Simulation summary

Within HSE06 on r2SCAN geometries, a Ga atom (bonded to 4 O; to 5 O without the defect; 1.84 Å from the defect) at an O vacancy (charge 0; the missing O was bonded to 3 Ga; nearest metals Ga at 1.6 Å, Ga at 1.8 Å, Ga at 2.1 Å, Ga at 3.1 Å and Ga at 3.3 Å) in amorphous Ga<sub>2</sub>O<sub>3</sub> (a-Ga<sub>2</sub>O<sub>3</sub>) (remark: such values missed their lab check; a learned potential made the glass) is found to have a ⁷¹Ga quadrupolar coupling constant C_Q of -4.8 MHz. Within HSE, the S<sub>Si</sub>-V<sub>Si</sub> associate in Si (in its lowest form at each charge) (remark: the spin is unsure) is found to have an E(0/+1) - E<sub>VBM</sub> of 0.57 eV, a pressure coefficient of the (+1/0) charge transition level with respect to the valence band edge of -48 meV/GPa and a shift per unit pressure of the (+1/0) trap depth measured from the conduction band edge, E<sub>C</sub> − E<sub>T</sub> of 30 meV/GPa. Within r²SCAN, C on O's site next to Ga on Si's site in α-quartz SiO2 in P3221 (in its lowest form at each charge) (remark: not checked against measurements) is found to have an E(−1/0) - E<sub>VBM</sub> of 3.16 eV, a pressure coefficient of the (0/-1) charge transition level with respect to the valence band edge of 120 meV/GPa and a shift per unit pressure of the (0/-1) trap depth measured from the conduction band edge, E<sub>C</sub> − E<sub>T</sub> of -26 meV/GPa. Within r²SCAN, the N<sub>O</sub>-N<sub>O</sub> associate in cubic Cu<sub>2</sub>O in Pn-3m, No. 224 (in its lowest form at each charge) (remark: the spin is unsure; the supercell may bias an open shell's anisotropy; not checked against measurements) is found to have a biaxial strain coefficient of the defect formation energy ((001) plane, tensile positive), lowest value over all orientations, charge state +1, Fermi energy at the valence-band edge of -37 meV/%, a biaxial strain coefficient of the defect formation energy ((001) plane, tensile positive), highest value over all orientations, charge state +1, Fermi energy at the valence-band edge of 56 meV/%, a strain sensitivity of the defect formation energy under [110] uniaxial tensile stress, signed minimum over orientations (q = +1, Fermi level at VBM) of -12 meV/% and a max ∂E<sub>form</sub>/∂ε for [110] uniaxial stress, tension positive, maximum taken over orientations, charge state q = +1, ε<sub>F</sub> = VBM of 12 meV/%. Within RPBE//rev-vdW-DF2, the surface reaction CCCHCO_ads → CHCC_ads + CO_ads over Ir(100) (remark: not checked against measurements) is found to have a Δ<sub>r</sub>E for separately adsorbed species of -0.43 eV. polar orthorhombic (Pca21) ZrO<sub>2</sub> with Eu on 6.25% of the cation sites and compensating vacancies on 1.56% of the O sites (stress-free, one quasi-random Zr30Eu2O63 cell, single domain, axis 1 the long one and 3 along the polarization as counted from fluorite) was studied in r²SCAN (remark: not checked against measurements), where its piezoelectric stress coefficient e<sub>33</sub> equals -0.99 C/m2, its piezoelectric stress coefficient e<sub>31</sub> equals -1.00 C/m2, its piezoelectric stress coefficient e<sub>32</sub> equals -1.61 C/m2, its piezoelectric stress coefficient e<sub>15</sub> equals -0.08 C/m2 and its piezoelectric stress coefficient e<sub>24</sub> equals 0.85 C/m2. Within PBEsol ΔSCF on r2SCAN+rVV10 geometries, a Zn atom (in HOZn; bonded to O, and to 2 O of the surface) of the adsorbed product of the step O-ZnMe* + H2O → O-Zn(OH)* + CH4 (earlier: ZnMe2 binds at O-H and loses Me as CH4) on hydroxylated wurtzite ZnO(0001) with a bridging OH density of 5.6 × 10¹⁴ cm⁻² (coverage 0.92 per nm²) (remark: its lab check passed, but had no case like this; the slab has an unscreened polarization field; the slab's own field lowers the top's lines by roughly 0.2 eV against the substrate's; the product may have lower forms) is found to have a binding energy offset of the zinc 2p3/2 photoemission peak from the substrate's own peak of 0.96 eV. Within ωB97M-V/SMD//B3LYP-D4, the fourth transition state in the aqueous cleavage of the Si-N bond of SiF3-NHSi(OH)3 (a cluster model of silicon nitride) by acid hydrolysis with H3O⁺ (3 further explicit waters, etchant at 1 mol/L, associative path; at this point: Si-N breaks) is found to have a Wiberg bond order (WBO) of the silicon–nitrogen bond to the leaving group of 0.15, a q<sub>IAO</sub>(central Si) of 2.08 e and a q<sub>IAO</sub>(leaving N) of -1.02 e. Within r2SCAN+rVV10, initially bare α-Al2O3(0001), after replacing 5.1 O per nm² by S (1.37 nm² cell) (remark: a rebuilt layer, which a real surface needn't reach) is found to have a change in the vacuum level from the unmodified surface, with potentials aligned deep in the slab of 2.26 eV. A recoil event initiated on the gallium sublattice of InGaAs<sub>2</sub> (CuAu-ordered zinc blende structure, bonded to 4 As, 144-atom cell at 0 K, kicked along [-0.75 1 0.93], 65° from pointing at a bonded neighbour, on a line that passes 2.0 Å from the In atom 3.6 Å ahead) was studied in r2SCAN molecular dynamics (remark: not checked against measurements), where its displacement threshold T<sub>d</sub> for residual damage of any type equals 7.93 eV and its displacement threshold energy E<sub>d</sub> for creating a Frenkel pair of any atom equals 7.93 eV. A suspended 1.21 nm diameter [2-1-10]-oriented nanowire of hexagonal MoP in P-6m2, No. 187 (26 atoms per repeat, as Mo13P13) was studied in r²SCAN (remark: magnetic here, unlike the bulk, perhaps spuriously; functionals differ widely on its moments; another spin state competes; another spin state is nearly tied, and may conduct very differently), where its density of states at the Fermi level equals 0.422 states/(eV atom). Within LAK on r2SCAN geometries, an In atom (bonded to 6 O and 1 H; to 7 O without the defect; 2.31 Å from the defect) at an O vacancy with one H 4.1 Å away (charge -1; as H on metal; the missing O was bonded to 1 In and 2 Ga; the metals nearest to the vacant site are In at 1.6 Å, In at 1.6 Å, In at 2.9 Å, In at 3.2 Å and Ga at 3.5 Å) in In-Ga-O in the amorphous phase (In:Ga at. ratio 2:1) (remark: such values missed their lab check, which had only other elements; a learned potential made the glass; metals trap two of the electrons, and in HSE06 such forms are almost never as stable as charge +1) is found to have an indium-115 quadrupolar coupling C_Q of 195 MHz. Within GGA-PBEsol, perovskite (BaZrO<sub>3</sub>)_8 containing 1 Zr-site Nb and 1 O-site N (lowest arrangement found, stress-free, space group P4, pseudocubic axes a ≤ b ≤ c) (remark: the same calculation in r2SCAN+rVV10 missed its lab check) is found to have an a-axis soft-mode frequency of 100 cm-1, a polar soft-mode frequency ω<sub>SM</sub> along b of 100 cm-1, a frequency of the soft mode polarized along c of 117 cm-1, a fraction of the a-axis ionic permittivity due to the soft mode of 0.26, a fraction of the b-axis ionic permittivity due to the soft mode of 0.26 and a c-axis soft-mode contribution normalized to the c-axis ionic dielectric constant of 0.34. The etch reaction BaF2(s) + NH3(g) → BaF2(NH3)(g) of periodic bulk crystal of BaF<sub>2</sub> in Fm-3m was studied in rev-vdW-DF2//r2SCAN+rVV10 (remark: only r2SCAN+rVV10 has a lab check's verdict), where its ΔE<sub>rxn</sub> per atom removed (overall reaction) equals 3.03 eV. N on O's site next to a vacancy of O in MgO in Fm-3m (charge 0, spin 1/2, about C2v symmetry, nucleus: O with 6 Mg at 2.06 to 2.14 Å, 3.68 Å from the atom with the most spin, mean of 4 alike) was studied in HSE, where its principal component of A(¹⁷O) with the smallest absolute value equals -6.01 MHz, its ¹⁷O principal hyperfine coupling constant (middle by magnitude) equals -6.02 MHz, its largest-magnitude principal value of the ¹⁷O hyperfine tensor equals -12.0 MHz and its core-polarisation term of the isotropic ¹⁷O HFCC equals 1.37 MHz. Within r2SCAN ΔSCF on r2SCAN+rVV10 geometries, an F atom (bonded to W; one of 5 alike) of intact adsorbed WF6 on clean Ge(100)-p(2×2) surface with asymmetric dimers (coverage 0.78 per nm²) (remark: not checked against measurements; partly dissociated, with a bond stretched by over 18%; less sure, as electrons probably drifted into a level that the hole pulls down) is found to have a F 1s binding energy shift relative to F bonded to W in gas-phase WF<sub>6</sub> of -3.45 eV and a screening contribution to the F 1s binding energy shift with respect to F bound to W in gaseous WF<sub>6</sub> of -2.03 eV. Within rev-vdW-DF2, the reaction SiH2I2* → SiH2I* + I* on Co/Si-terminated CoSi(100) precovered with 13.7 Si per nm² (1.17 nm² cell) (remark: this method missed its lab check on clean surfaces' barriers; it binds differently on the clean surface) is found to have a change in transition-state energy from the clean surface, with both energies relative to the gas of 2.06 eV. Within HSE, vanadium (V, which isn't a vacancy) on Ti's site in tetragonal BaTiO3 in P4mm (remark: the perfect host is probably unstable at 0 K; this charge state isn't settled) is found to have a nearest-neighbour V–O distance, charge state -3 of 1.99 angstrom and a V displacement from the ideal lattice site, charge state -3 of 0.11 angstrom. The reaction B-N + HBr → B-Br + H-N of one molecule with one B-N bond in amorphous sp² network of BN (at one 1.48 Å bond picked as typical, with the attacked B bonded to 3 N, and the leaving N to 3 B at angles of 105° and 108° to the bond) was studied in r2SCAN+rVV10 (remark: the glass is a bond-switching model), where its zero-point shift in the energy of the molecular precursor state at the bond (free gas and empty glass as reference) equals 0.06 eV and its ZPE correction to the reaction energy (from the gas-phase molecule and pristine glass) equals 0.15 eV. C on O's site in monoclinic ZrO2 in P21/c (on the O site with 3 Zr neighbours at a mean 2.09 Å, net spin 1 μB at charge +5 and 0 μB at charge +4, in a metastable form at charge +5) was studied in DD-r2SCAN (remark: it has rearranged away from the named sites; one charge is never the lowest (negative U); such values missed their lab check), where its photon energy of vertical emission on electron capture at charge +5, if radiative equals 2.42 eV. Within dielectric-dependent r2SCAN hybrid on r2SCAN geometries, interstitial Na at the perfect screw dislocation in cubic CdTe in F-43m, No. 216 (Burgers vector 1/2⟨110⟩, line along ⟨110⟩, core structure: shuffle set, in the middle of a six-membered ring, one defect per 18.5 Å of line) (remark: the same calculation in r2SCAN missed its lab check in Si; the core shifts or is rebuilt, so it depends on the defects' spacing) is found to have a binding energy to the dislocation in charge state +1 (positive = attractive) of 0.26 eV. Within r²SCAN, cleavage along the (311) plane of cubic C in Fd-3m, No. 227 (cut between atomic planes 0.80 Å apart) is found to have a maximum local magnetic moment at a rigid opening of 1.4 Å of 0.37 μ_B, a maximum local magnetic moment at a rigid opening of 1.9 Å of 0.38 μ_B, a maximum local magnetic moment at a rigid opening of 2.6 Å of 0.37 μ_B, a maximum local magnetic moment at a rigid opening of 3.6 Å of 0.37 μ_B and a largest site magnetic moment with the two halves moved rigidly far apart of 0.37 μ_B. The Ru<sub>i</sub> defect in triclinic Ge<sub>4</sub>SeS<sub>3</sub> in P-1, No. 2 (an ordered alloy) was studied in HSE (remark: a lower state may be missing; less sure for a partly filled d or f shell; a charge may not be stable; this method missed its lab check), where its E(+1/+2) - E<sub>VBM</sub> equals 0.70 eV, its E<sub>CBM</sub> - E(+1/+2) equals 0.93 eV, its E(0/+1) - E<sub>VBM</sub> equals 0.86 eV, its E<sub>CBM</sub> - E(0/+1) equals 0.78 eV, its E(−1/0) - E<sub>VBM</sub> equals 0.94 eV and its E<sub>CBM</sub> - E(−1/0) equals 0.70 eV. the uncharged aqueous species [Au(C<sub>2</sub>H<sub>8</sub>N<sub>2</sub>)(OH)] (linear, singlet, ligand bound by 1 amine N; ligand, in any protonation state: ethylenediamine) was studied in ωB97M-V/SMD//B3LYP-D4 with 12 explicit outer waters, where its total IAO charge on the outer water molecules equals -0.24 e.